DFT results

[HSE06 hybrid DFT] PbTa2O6 (C2/m): Debye temperature from elastic constants = 331.4 K
[GGA-PBEsol] MgNbGa2 (P4/mmm): Debye temperature from elastic constants = 387.2 K